WC-type MoN (P-6m2) / r2SCAN meta-GGA / crystal elongation from the Wulff construction: 1 / flatness of the Wulff construction: 1.03 / percentage area of the main crystallographic form in the equilibrium habit: 37 % / average surface energy of the equilibrium crystal shape: 1.77 J m-2 / E$_{f}$ of a 5 nm nanoparticle: -0.266 eV per atom / Wadell sphericity of the Wulff polyhedron: 0.96